## Hf(HCl)Cp2(NH)Cl adsorbed on Hf/N-terminated HfN(100)
rev-vdW-DF2 results
remark: an adsorbate's ring lies on the surface, and has nearly left its metal
shortest bond from adsorbate Hf to surface N: 2.19 Å
shortest bond from adsorbate Hf to surface Hf: 3.03 Å
shortest bond from adsorbate C to surface Hf: 2.37 Å
shortest bond from adsorbate Cl to surface Hf: 2.66 Å
shortest bond from adsorbate N to surface Hf: 2.08 Å
longest C-C bond length within the adsorbate: 1.49 Å